First-principles data

## gas-phase electron-impact dissociative ionization e + NHF → NF⁺ + H + 2e
B2GP-PLYP-D3(BJ)//ωB97X-D3(BJ) results
remark: not checked against measurements
thermodynamic threshold energy at 0 K: 15.37 eV

## methylated a-SiO2 slab modeling SiOCH, bearing 2.8 Si-CH3 groups and 1.4 OH groups per nm², reaction O-H* + acetone → O-(acetone·H)*, A = 1.45 nm² per cell
r²SCAN+rVV10 results
remark: one patch of a glass that a learned potential made; the slab may have a lower form
H–O separation at the saddle point for the bond that forms: 1.03 Å
C–O separation at the saddle point for the bond that forms: 2.19 Å
O–H separation at the saddle point for the bond that breaks: 1.59 Å
lower bound on the imaginary frequency of the transition state: 523 cm-1
ΔZPE‡ relative to the separated reactants: 0.01 eV

## vapor-phase ligand metathesis of BBr3 with AlCl3 giving BBr2Cl and AlBrCl2
ωB97X-D3(BJ) results
new B–Cl bond length in the first product: 1.73 Å
MBO(B–Cl) for the new bond in the first product: 1.36
Hirshfeld charge q(B) in the first product: 0.11 e
d(Al–Br) of the new bond in the second product: 2.22 Å
MBO(Al–Br) for the new bond in the second product: 1.27
Hirshfeld charge at the Al center of the second product: 0.51 e

## ferroelectric lithium metatantalate, Mg_Ta center
DFT-r2SCAN results
remark: the spin is unsure; this charge state isn't settled
on-site magnetic moment of Mg in the +3 charge state, integrated over the PAW sphere: -0.01 Bohr magnetons
on-site magnetic moment of Mg in the 0 charge state, integrated over the PAW sphere: 0.00 Bohr magnetons

## nickel monoaluminide (NiAl) in Pm-3m, Fe_Ni center
RPBE results
remark: it's magnetic in only some functionals
local magnetic moment of the Fe defect atom, positive when parallel to the cell's total moment: 1.09 Bohr magnetons

## H-terminated Si(100)-(2×1) (one H per dimer atom), etch step (*Si)2(*SiH)SiCl + HF(g) → (*Si)2SiClF + *SiH2 (HF breaking the Si-Si dimer bond), simulation cell of 1.18 nm²
RPBE//r²SCAN+rVV10 results
remark: not checked against measurements
reactant adsorption energy (negative if bound): -0.01 eV
E(product) − E(separated reactants): -0.64 eV

## SiH2Br2* on tetragonal MoSi2(110) (Mo/Si termination)
optB88-vdW//rev-vdW-DF2 results
remark: the same calculation in rev-vdW-DF2 missed its lab check; a pose with a barely broken bond is lower; some starts fell apart, so it may be short-lived
ΔE_ads (negative for stable adsorption): -1.98 eV
formation energy referenced to gas-phase HBr, SiH4 and H2: -3.55 eV

## an N dangling bond (backed by two Si) near the interface of Si2N2O on Si(001), 4.6 Å into the amorphous Si2N2O from interface 1, total charge 0, reaction: N-H → bare N + H on a nearby anion
r²SCAN + transition-state theory with a kT/h prefactor results
remark: one path at one site in one model; not checked against measurements
log10 of the ZPE-corrected forward rate constant in s⁻¹ at 125 °C: -20.2
log10 of the ZPE-corrected forward rate constant in s⁻¹ at 400 °C: -6.5
log10 of the backward rate constant in s⁻¹, including ZPE correction, at 125 °C: 4.9
log10 of the backward rate constant in s⁻¹, including ZPE correction, at 400 °C: 8.4

## amorphous In-Zn oxide (In:Zn = 1:1), Zn atom (bonded to 4 O at 1.89 to 2.05 Å), defect-free, quenched sample 4
HSE06 on r²SCAN geometries results
remark: such values missed their lab check; a learned potential made the glass
⁶⁷Zn NQCC (C_Q): 27.4 MHz

## pentaniobium trisilicide (Nb5Si3) in I4/mcm, cell and coordinates from the r²SCAN meta-GGA
r²SCAN + SOC + Boltzmann transport with a constant mean free path results
remark: the same calculation in r2SCAN missed its lab check
ordinary low-field Hall coefficient RH for B ∥ a at 295 K (negative for electrons): -4.60 ×10⁻¹⁰ m³/C
low-field ordinary RH (295 K, H ∥ c): -6.04 ×10⁻¹⁰ m³/C
directional mean of the ordinary Hall coefficient for ωcτ ≪ 1 at 295 K (RH < 0 for electrons): -5.08 ×10⁻¹⁰ m³/C

## zinc-blende indium monophosphide in F-43m, F_P center, each chemical potential set to the energy per atom of the pure element
r²SCAN+rVV10 with HSE06 band edges results
remark: not checked against measurements
formation energy with the Fermi level at midgap: -1.57 eV
favored charge state for the Fermi level at the gap center: 0.00 e

## hydroxylated m-HfO2(-111) with singly coordinated and bridging OH at 2.3 and 2.3 per nm² respectively, after HF adsorption of 0.8 per nm², surface area of 1.31 nm² per cell
r²SCAN+rVV10 results
pre-modification mean Bader charge of surface O that becomes bonded to 1 added H: -1.25 e
mean QTAIM (Bader) atomic charge of surface O in the modified surface, 1 added H attached: -1.24 e

## IrAl in Pm-3m, atomic site-swapping disorder, degree of long-range order η = 0.51, 1 for perfect order, 0 for a random alloy
DFT-PBEsol results
remark: the lattice partly rebuilt itself on relaxing; a cell changed shape, which a film might not allow; not fully relaxed
typical Al–Al nearest-neighbor distance: 2.67 Å
typical interatomic distance from aluminum to the closest iridium atom: 2.51 Å
typical Ir–Ir nearest-neighbor distance: 2.72 Å

## N in place of one Ti atom 4.6 Å below the Si/Ti-terminated C54-TiSi2(131) surface, axes a < b < c, N relaxes off the site
RPBE on rescaled rev-vdW-DF2 geometries results
remark: the same calculation in rev-vdW-DF2 missed its lab check on pure metals
energy change on replacing one titanium atom with nitrogen drawn from gaseous NH3 less 3/2 H2, the removed atom going to solid titanium: 4.60 eV

## amorphous InGaZnO4 of low density (5.24 g/cm³), O atom (neighbours Zn at 1.92 Å (which has 4 O), In at 2.07 Å (5 O), In at 2.13 Å (4 O); 2.62 Å from the defect) at an O vacancy holding two H (charge +1; as one H on metal and a hydroxyl; the missing O was bonded to 1 In, 1 Ga and 1 Zn; nearest metals Ga at 1.7 Å, Zn at 2.0 Å, Zn at 2.9 Å, In at 3.0 Å and In at 3.6 Å)
HSE06 on r²SCAN geometries results
remark: a learned potential made the glass
Ns↑ − Ns↓ in the atom's PAW sphere: 0.013 electrons
on-site p spin magnetisation within the PAW radius: 0.061 electrons

## the third transition state in the aqueous cleavage of the Si-C bond of Si(NH2)3-CH2SiH3 (a cluster model of SiCN) by water, 3 further explicit waters, in pure water, associative path; at this point: Si-C breaks and H transfer
B3LYP-D4/C-PCM results
Si–C(leaving group) distance: 2.921 Å
magnitude of the imaginary wavenumber: 249 cm-1